Calculated properties

hexagonal WNbS<sub>2</sub>Se<sub>2</sub> (P-6m2), neutral selenium vacancy (V<sub>Se</sub>), 24-atom simulation cell, with respect to the elemental phases by PBE+D3(BJ) => formation energy 3.25 eV
orthorhombic NbTaN<sub>2</sub> (Amm2), neutral nitrogen vacancy (V<sub>N</sub>), (11-20) biaxial strain ε = +3%, 32-atom cell, relative to the pure elements by PBEsol (remark: doubtful: it includes the strain energy of another functional's geometry) => formation energy 3.68 eV